With r²SCAN, we obtain for As on Si's site at the 90° Shockley partial in Si (Fd-3m) (Burgers vector 1/6⟨112⟩, line along ⟨110⟩, glide plane (111), core structure: glide set, with the double-period reconstruction, one defect per 15.4 Å of line) (remark: this method missed its lab check) an Eb to the dislocation (Eb > 0 attractive), EF − E_VBM = 0.07 eV of 0.15 eV and an Eb to the dislocation (Eb > 0 attractive), EF − E_VBM = 0.59 eV of 0.15 eV.